We ran harmonic transition-state theory on optB88-vdW//rev-vdW-DF2 on the surface reaction cyclo[CCH2CH2CHCHCH2CH2CH](ads) → cyclo[CCH2CH2CHCCH2CH2CH](ads) + H(ads) on Ir(111) (remark: the same calculation in rev-vdW-DF2 missed its lab check on barriers) and found that its log10 of the forward rate constant in s⁻¹ (200 °C) is 11.4, its log10 of the forward rate constant in s⁻¹ (300 °C) is 11.7, its log10 of the forward rate constant in s⁻¹ (400 °C) is 11.8 and its log10 of the backward rate constant in s⁻¹ (300 °C, per site at unit coverages) is 7.0.
We ran ωB97X-D3(BJ) on gaseous RhMe(CO) (name: carbonyl(methyl)rhodium) and found that its Hirshfeld charge on the Rh atom is 0.23 e, its Hirshfeld charge on the methyl ligand is -0.12 e and its Hirshfeld charge on the carbonyl ligand is -0.11 e.
When a Zn atom (bonded to 4 O; 2.40 Å from the defect) at interstitial H (charge -1; as a hydroxyl; nearest metals Zn at 2.4 Å, Zn at 2.5 Å, In at 2.6 Å, In at 2.6 Å and In at 2.7 Å) in amorphous InGaZnO_x (In/Ga/Zn molar ratio 2/1/3) is calculated with LAK on r2SCAN geometries (remark: such values missed their lab check; a learned potential made the glass; metals trap two of the electrons, and in HSE06 such forms are almost never as stable as charge +1; includes a lasting rearrangement of the glass), the quadrupole coupling C_Q of ⁶⁷Zn is 19.9 MHz.
We ran HSE06 on N-for-O substitution with extra H near the interface of a-SiO2 capping a-InGaZnO4 (model 2) (distance from interface 1 into the amorphous InGaZnO4: 1.5 Å) (remark: one site in one model; an unsure charge correction; the passivant doesn't stay bonded at the defect; a nearby site is lower; a lower state of another sort isn't counted; includes a wider rearrangement of the stack; its depth differs with its charge; not checked against measurements) and found that its binding energy (positive if bound) relative to a free H atom (Fermi level at the VBM of amorphous InGaZnO4) is 6.40 eV.
When ScRhSi [Pnma, No. 62] (structure optimized with r2SCAN, axes chosen so that c > a > b) is calculated with LAK + Boltzmann transport with a constant mean free path (remark: the same calculation in r2SCAN missed its lab check; the mean Hall coefficient's sign depends on the scattering that is assumed), the ordinary weak-field Hall coefficient at 295 K (negative if electron-like) (field along a) is 2.27 ×10⁻¹⁰ m³/C, the ordinary weak-field Hall coefficient at 295 K (negative if electron-like) (field along b) is 1.38 ×10⁻¹⁰ m³/C, the ordinary weak-field Hall coefficient at 295 K (negative if electron-like) (field along c) is -6.23 ×10⁻¹⁰ m³/C and the ordinary weak-field Hall coefficient at 295 K (negative if electron-like) (averaged over directions) is -0.859 ×10⁻¹⁰ m³/C.
When O vacancy near the amorphous HfO2/amorphous InGaZn4O7 interface (0.9 Å into the amorphous InGaZn4O7 from interface 2, total charge 0, reaction: the O vacancy + H2 → 2 H on its cations) is calculated with RPBE (remark: one path at one site in one model; more than one step, with one saddle converged; not checked against measurements), the forward barrier is 0.35 eV and the reverse barrier is 0.52 eV.
When the gas-phase dissociation Rh(allyl)(CO)2⁻ → Rh(CO)2⁻ + allyl is calculated with ωB97M-V//ωB97X-D3(BJ) (remark: not checked against measurements), the dissociation energy at 0 K is 1.71 eV.
When an O vacancy near the interface of amorphous Al2O3 on amorphous SiO2 (4.4 Å into the amorphous Al2O3 from interface 1, at a site bonded to 3 Al) is calculated with HSE06 (remark: one site in one model), the net spin moment (charge state +1) is 1 μB, the shortest distance across the vacancy, Al-Al (charge state +1) is 3.08 Å and the largest Hirshfeld spin of one atom, on Al (charge state +1) is 0.35 μB.